Simulation summary

RuCoCu2Al6 in P3m1, neutral Al vacancy (site 4 of 6), 40 atoms/cell; r²SCAN; density of states within about 0.4 eV of the Fermi energy 0.383 states/eV per atom
NiTa2O6 in P42/mnm, Rh substituting for Ni, 1 in 4; PBEsol; net μ_spin per cell 5.01 μB; max. atomic spin moment m_s 1.443 μB
kesterite Cu2ZnSnSe4 in I-4, Ge substituting for Cu (site 1 of 2), 1 in 8; r²SCAN; unit-cell parameter a 5.770 Å; lattice parameter c 11.51 Å; average of the 4 shortest interatomic distances from the doping site 2.698 Å; relative variation of the volume per atom 3.622 %
SrMgAl3 in I-4m2; PBEsol; density of states within about 0.4 eV of the Fermi energy 0.313 states/eV per atom
CaPS3, neutral S on the P site in a sheet, 40-atom host supercell, chemical potentials taken from the elemental phases; r²SCAN; ΔE_f 3.25 eV
ilmenite-type MgGeO3 in R-3, Zn substituting for Ge, 1 in 8; TASK; net μ_spin per cell 1.995 μB; max. atomic spin moment m_s 0.235 μB
SrHgO2 in R-3m, Bi at the Hg position, substitution level 1/7; PBEsol; net μ_spin per cell 0.999 μB; max. atomic spin moment m_s 0.252 μB
NaBa4B3N6 in Im-3m, neutral Na-on-Ba antisite, 28-atom cell, from the pure elements; r²SCAN; ΔE_f 3.34 eV
SrSn2Se3 in Pmc2_1, (010) surface, 11.0 Å thick film; HSE06; computed bandgap 1.66 eV
HfVS2Te2 in P2/m; rev-vdW-DF2; net magnetization 0.20 Bohr magnetons per atom
KTlO2 in R-3m; BLYP; computed largest E_g near the Fermi energy 1.015 eV; computed E_gap (HOMO-LUMO) 1.015 eV
ZnAu2F8 in P2_1/c, Ag at the Zn position, substitution level 1/4; PBEsol; net μ_spin per cell 1 μB; max. atomic spin moment m_s 0.466 μB